Compound  Case  Method  Remark  Result
the reaction IrF6* → IrF5* + F* on Ir(111) precovered with 3.9 NH per nm²  1.03 nm² cell  rev-vdW-DF2  this method missed its lab check on clean surfaces' barriers; the layer has a lower arrangement that the search missed; the barrier may be far too high, as the path may not begin at the reactant's lowest pose; the search may have missed a lower arrangement of the layer  activation barrier from the adsorbed reactant 0.40 eV; energy of the transition state relative to the gas-phase reactant -2.62 eV; energy of the transition state less that on the clean surface, both relative to the gas -0.45 eV
*SiI4 → *SiI3 + *I on NiSi2(111) (Si-terminated)  -  RPBE//rev-vdW-DF2  an adsorbate has partly split; the reactant is unbound in this method, so this means little; the top lies below the separated reactants or products  activation barrier from the adsorbed reactant -0.05 eV
surface dissociation step CH2N* + * → CH2* + N* on Ni/Si-terminated NiSi(111)  -  optB88-vdW//rev-vdW-DF2  the same calculation in rev-vdW-DF2 missed its lab check  activation barrier from the adsorbed reactant 1.51 eV
the reaction SiH2OH* → SiH2* + OH* on Mo(111)  -  r²SCAN+rVV10//rev-vdW-DF2  the same calculation in rev-vdW-DF2 missed its lab check  activation barrier from the adsorbed reactant 0.69 eV
reaction Ti(CH3NCH2)* → Ti* + CH3NCH2* on Al-terminated γ-TiAl(110)  -  RPBE//rev-vdW-DF2  the surface itself rearranges; a much lower path may exist  activation barrier from the adsorbed reactant 1.87 eV
CCHCHCC(ads) → CCHCHC(ads) + C(ads) on Rh(211)  -  r²SCAN+rVV10//rev-vdW-DF2  the same calculation in rev-vdW-DF2 missed its lab check; the slab's lower magnetic state isn't used  activation barrier from the adsorbed reactant 1.33 eV
loss of one H atom from adsorbed C2H5 to the Cu(111) surface, leaving CH3CH* and H*  -  r²SCAN+rVV10//rev-vdW-DF2  the same calculation in rev-vdW-DF2 missed its lab check  activation barrier from the adsorbed reactant 1.09 eV
elementary step cyclo[CH(SiI)CHCHCHCH]* → cyclo[CH(Si)CHCHCHCH]* + I* over Si-terminated MoSi2(112) (tetragonal phase)  -  rev-vdW-DF2  this method missed its lab check; close to its periodic image, so may depend on the cell's size; the saddle is mainly another motion than the bond's breaking  activation barrier from the adsorbed reactant 0.56 eV